Computed values

r²SCAN+rVV10 run on anhydrous lithium hydroxide (space group P1), species: H2O, start: crystal (remark: the crystal is unstable) finished: average H₂O desorption energy for complete release = 1.29 eV per molecule